First-principles data

With r²SCAN, we obtain for Al_N in the TiN(001)/a-ZrO2/TiN(001) stack with 5.2 excess O per nm² (interface 1, 1.8 Å from the electrode's outermost plane, site with 5 Ti neighbours, 8.6×10¹³ per cm²) (remark: one site in one model; the defect moves or rebonds away from this site; includes another atom's leaving its site; includes a wider rearrangement of the stack; only its sign was checked against measurements) an electron Schottky barrier shift (positive if the effective work function rises) of -0.82 eV. Calculations on Mg-for-Hf substitution in the amorphous HfO2 layer of an Ru(0001)-electrode stack (2.9 Å from the terminating plane of the electrode at interface 1, local bonding 5 O + 3 Ru, density per area 10.5×10¹³ cm⁻²) with LAK (remark: one site in one model; includes a wider rearrangement of the stack; another form of the defect shifts it differently; only its sign was checked against measurements) yield an electron Schottky barrier shift (positive if the effective work function rises) of 0.55 eV. Calculations on O interstitial in a TiN(001)/amorphous Al2O3/TiN(001) stack (electrode side of interface 1, 2.1 Å from the interface, 8.6×10¹³ /cm²) with r²SCAN (remark: one site in one model; the defect moves or rebonds away from this site; includes a wider rearrangement of the stack; only its sign was checked against measurements) yield an electron Schottky barrier shift (positive if the effective work function rises) of -0.08 eV. With r²SCAN, we obtain for interstitial F in a TaN(001)/a-SiO2/TaN(001) stack with an excess of 4.0 O per nm² (at interface 1, 1.7 Å away from the last atomic plane of the electrode, 8.0×10¹³ cm⁻²) (remark: one site in one model; only its sign was checked against measurements) an electron Schottky barrier shift (positive if the effective work function rises) of 0.25 eV. With r²SCAN, we obtain for Ti on Hf's site in a stack of monoclinic HfO2(010) between Mo(110) electrodes (2.6 Å from the electrode's outer plane at interface 1, at a site bonded to 1 Mo + 5 O, 9.4×10¹³ per cm²) (remark: one site in one model; only its sign was checked against measurements) an electron Schottky barrier shift (positive if the effective work function rises) of 0.08 eV. Calculations on La-for-Al substitution in the amorphous Al2O3 layer of an Ru(0001)-electrode stack (interface 1, a-Al2O3 side, 4.1 Å from the electrode's surface plane, site bonded to 5 O, 10.5×10¹³ /cm²) with r²SCAN (remark: one site in one model; the defect moves or rebonds away from this site; only its sign was checked against measurements) yield an electron Schottky barrier shift (positive if the effective work function rises) of 0.29 eV.